Computed values

crystal; space group; functional; result
Ni3InGa2; P6/mmm; r²SCAN; "absorptive part of the interband relative permittivity at 0.5 eV 23; absorptive part of the interband relative permittivity at 0.75 eV 29; absorptive part of the interband relative permittivity at 1 eV 30; absorptive part of the interband relative permittivity at 1.25 eV 36; absorptive part of the interband relative permittivity at 1.5 eV 31; absorptive part of the interband relative permittivity at 2 eV 15"
orthorhombic K₂TlHgBr₅; Cmc2₁; r2SCAN+rVV10; E_form -1.21 eV/atom
monoclinic Ag₂PuBr₆; P2₁/c; r2SCAN+rVV10; "mean Bader effective charge QB of Ag 0.54 e; mean Bader effective charge QB of Pu 2.04 e; mean Bader effective charge QB of Br -0.52 e"
Rb3K3MgBr8; R-3m; r2SCAN+rVV10; "mean Bader effective charge QB of Rb 0.84 e; mean Bader effective charge QB of K 0.84 e; mean Bader effective charge QB of Mg 1.72 e; mean Bader effective charge QB of Br -0.85 e"
rhombohedral La₆Mg₂FeCo; R3m; r²SCAN; "occupation n_5d per La atom 2.4; occupied La 5d band centre relative to EF -1.52 eV; occupation n_4f per La atom 0.2; occupied La 4f band centre relative to EF -1.32 eV; occupation n_3d per Fe atom 7.0; occupied Fe 3d band centre relative to EF -1.88 eV"
triclinic C₁₀H₇BrClNO; P1̄; r2SCAN+rVV10; "C44 7.0 GPa; C55 10.9 GPa; C66 7.1 GPa; C14 0.9 GPa; C15 2.4 GPa; C16 3.3 GPa"
orthorhombic NbFeAl; Amm2; r2SCAN + spin-orbit coupling; μ₀M_spin 0.26 T
orthorhombic TaSbO₄; Cmc2₁; r²SCAN; "nearest-neighbour bond length d(Ta–O) 1.86 angstrom; nearest-neighbour bond length d(Sb–O) 1.98 angstrom"